Calculated properties

compound, space group, functional, absorption of a small sphere in water (400 to 700 nm) [μm²/μm³], absorption of a small sphere in water (700 to 1350 nm) [μm²/μm³]
ordered Ba0.5Ca0.5Mg, P4/mmm, DFT (r2SCAN), 32, 9.3
In2Co3V, P4/mmm, DFT (r2SCAN), 12, 4.0
CuNi2CoN, P4/mmm, DFT (r2SCAN), 20, 6.9
Al3Ru2NiZr2Hf, Amm2, DFT (r2SCAN), 12, 4.1
HgPd2Cs, R-3m, DFT (r2SCAN), 28, 7.0
BaRh2In2, C2/m, DFT (r2SCAN), 19, 5.6
Al2RuZr, P4/mmm, DFT (r2SCAN), 15, 9.0
Ga3AgLa, I-4m2, DFT (r2SCAN), 12, 4.9
Cu2Pd3Y, P6/mmm, DFT (r2SCAN), 16, 4.4
As4Te3, R-3m, r2SCAN+rVV10, 5.9, 1.6
ZnCu2Ba3, P4/mmm, DFT (r2SCAN), 26, 13
Al4NiNd, Cmcm, DFT (r2SCAN), 12, 4.9
AlB2-type Ga2Ca, -, DFT (r2SCAN), 16, 9.3
HfSiSe, P4/nmm, DFT (r2SCAN), 10, 9.7
GaIr4Ti5, P4/mmm, DFT (r2SCAN), 12, 5.8
Ir5Mo4Mg, P4/mmm, DFT (r2SCAN), 8.6, 3.4
Ga4Ru5Ge, P4/mmm, DFT (r2SCAN), 17, 10
AgAuIn, I4mm, DFT (r2SCAN), 15, 2.2
LaGaGe2, P4/mmm, DFT (r2SCAN), 13, 2.3
OsLaSi, P4/nmm, DFT (r2SCAN), 13, 7.4
GaMgLa, P-62m, DFT (r2SCAN), 15, 3.3
C12H16AuS8, P1, r2SCAN+rVV10, 1.3, 0.93
Ag5YLa2, I4/mmm, DFT (r2SCAN), 27, 6.1
CaHf3N4, P63/mmc, DFT (r2SCAN), 39, 7.1